At the r2SCAN+rVV10 level, CsNiI3 in Pm-3m shows a maximum local magnetic moment of 1.31 μ_B, a volume magnetization μ0M of 0.00 T and an energy gain of the FM state over the most stable alternative spin configuration of -274 meV per magnetic atom.

According to r2SCANh, InHf2NbO8 in No. 1 has a calculated direct band gap of 4.33 eV and a crystallographic density Dx of 8.39 g/cm³.

At the r2SCAN+D4 level, NbI3 in No. 59 shows a crystallographic density Dx of 5.29 g/cm³, an energy relative to competing phases of 13 meV/atom and a DOS(EF) of 0.00 per eV per atom.

At the DFT (r2SCAN) level, NH4SnI5 in No. 111 shows a formation energy of -0.4 eV atom⁻¹.

According to r2SCANh, LaY2GaO6 in No. 36 has a calculated Eg of 5.3 eV.

At the r2SCAN+rVV10 level, CsHgBO3 in No. 174 shows a magnetization M of 0.0 Bohr magnetons per atom.

At the DFT (r2SCAN) level, Mn3Ir5P in P4/nmm shows a magnetization M of 0.0 Bohr magnetons per atom.

At the r2SCAN+rVV10 level, K2Si5S11 in No. 1 shows a formation energy of -0.9 eV atom⁻¹.

According to r2SCAN+rVV10, CdSnSBr2 in Cmcm has a magnetization M of 0.0 Bohr magnetons per atom.

At the DFT (r2SCAN) level, BaCdPb in No. 194 shows a volume of 36 A^3/atom.

At the DFT (r2SCAN) level, InPaO4 in I41/amd shows a formation energy of -3.0 eV atom⁻¹.

At the DFT (r2SCAN) level, La3RuO4N2 in No. 7 shows a formation energy of -2.2 eV atom⁻¹.

At the DFT (HSE06) level, α-CrO(OH) in No. 160 shows an Eg (HSE06 starting point for G₀W₀) of 4.85 eV.

At the r2SCAN+rVV10 level, NbSeBr3 in No. 15 shows a formation energy of -1.0 eV atom⁻¹.

According to hybrid DFT (HSE06), BaLu2MgO5 in Pnma has a volume of 13 A^3/atom.

At the DFT (r2SCAN) level, BaSrO2 in No. 123 shows a formation energy of -2.8 eV atom⁻¹.